Q: What does GGA-PBEsol give for tetragonal Cr3MnIn2 in P4mm (remark: doubtful)?
A: The magnetic moment per atom is 0.15 Bohr magnetons per atom.